According to RPBE, a single Ag atom adsorbed on the Ru(0001) surface at a biaxial tensile strain of 1.5% (remark: the same calculation in r2SCAN+rVV10 missed its lab check on metal adatoms) has an adsorption energy from the free atom (negative if bound) of -2.158 eV.